Calculated properties

Ti substituting for Hf in HfZr2CN2 (space group P3m1) (1 in 4) was studied in PET-OMAD-S (machine-learned potential), where its substitution energy equals 0.38 eV.
Within PBEsol, the (100) facet of tetragonal Pt2Si (space group I4/mmm) (7.9 Å thick film) is found to have a mean distance to the nearest neighbour of 2.431 Å, a distance between the film's outermost nuclei of 5.980 Å and a shortest distance between two atoms of 2.409 Å.
Within mBJ, a neutral aluminum self-interstitial in cubic CsAlO2 (space group Fd-3m) (simulation box of 32 atoms) is found to have a net spin moment of the cell of 1 μB and a largest spin moment on one atom of 0.115 μB.
The (001) surface of LiFeO2 (space group I41/amd) (6.1 Å film) was studied in PBEsol, where its surface energy equals 0.72 J/m².
As measured, SnS2 (CdI2 type, P-3m1) has a smallest direct gap of 2.88 eV (single crystal, forbidden direct transitions, optical absorption). Within r2SCAN, 4H-SnS2 (space group P6_3mc) is found to have a calculated smallest direct gap of 1.747 eV.
The (11-20) facet of rhombohedral GaAlP2 (space group R3m) (11.7 Å thick film) was studied in LAK (remark: doubtful: it includes the strain energy of another functional's geometry), where its surface energy equals 1.01 J/m².
Within r2SCAN, orthorhombic AlIn2GaAs2P2 (space group Cmm2) is found to have a volume of 24.2 Å³ per atom.
monoclinic SnPBr (space group Cm) was studied in GLLB-SC (remark: doubtful), where its hole mass (harmonic mean over directions) equals 0.378 m_e.